DFT results

Compound  Space group  System  Method  Volume [Å³/atom]
CuGa<sub>12</sub>Nb<sub>8</sub>Ni<sub>3</sub>  R-3m  -  PET-OMat-S (machine-learned potential)  15.0
PbSSnTe  R3m  -  DFT-r2SCAN  29.3
Ag<sub>8</sub>Li  P-3m1  [0001] axis strained uniaxially by -1.5%  DFT-r2SCAN  16.9
Se<sub>5</sub>Tl<sub>2</sub>  C2/m  -  DFT-PBEsol  26.6